Simulation summary

| crystal | symmetry | case | theory | remark | result |
|---|---|---|---|---|---|
| beta-gallium oxide | #12 | complex of a Zr atom occupying a Ga lattice site and an O interstitial, charge 0, spin 1/2, on the Ga site with 6 O at a mean 2.00 Å, about C1 symmetry, nucleus: Ga with 5 O at 1.86 to 2.00 Å, 2.0 Å from the atom with the most spin | HSE06 | this charge is never the stable one | ⁶⁹Ga quadrupolar coupling constant C_Q 21.7 MHz; electric field gradient asymmetry parameter 0.38; spin-up minus spin-down electron count in the atom's Voronoi cell -0.010 electrons; l = 0 projected spin population in the atom's PAW sphere -0.005 electrons; site-projected net spin of p character (PAW sphere) -0.007 electrons; integrated d spin density inside the atomic PAW sphere 0.001 electrons |
| gallium nitride | - | complex of a Mn atom occupying a Ga lattice site and interstitial Li, charge +1, spin 2, about C1 symmetry, nucleus: Ga with 4 N at 1.94 to 1.96 Å, 3.14 Å from the atom with the most spin | PBEsol on HSE06 geometries | - | ⁶⁹Ga quadrupolar coupling constant C_Q 6.94 MHz; spin-up minus spin-down electron count in the atom's Voronoi cell 0.011 electrons |